When the reaction Si2H6* → SiH3SiH2* + H* on Si-terminated tetragonal MoSi2(112) precovered with 9.7 CO per nm² (1.24 nm² cell) is calculated with harmonic transition-state theory on optB88-vdW//rev-vdW-DF2 (remark: the same calculation in rev-vdW-DF2 missed its lab check on clean surfaces' barriers; the layer has a lower arrangement that the search missed; the surface itself rearranges; the layer rearranges into a higher form than its reference, and a lower one may exist; may include a further rebuilding of the surface; a lower path may have been missed; any barrier to entering the layer is left out), the log10 of the reaction probability per collision from the gas (300 °C, if the layer doesn't block it) is -21.5.